Calculated properties

substitutional B at a lattice site 1.9 Å below the ferromagnetic Co(0001) surface; RPBE on rescaled rev-vdW-DF2 geometries (remark: the same calculation in rev-vdW-DF2 missed its lab check on pure metals); substitution energy of B for Co (B referenced to gas-phase BH3 minus 3/2 H2, Co to ferromagnetic bulk Co) 0.33 eV; E_seg (vs. equivalent site 4.0 Å deep, negative when this site is preferred) 0.08 eV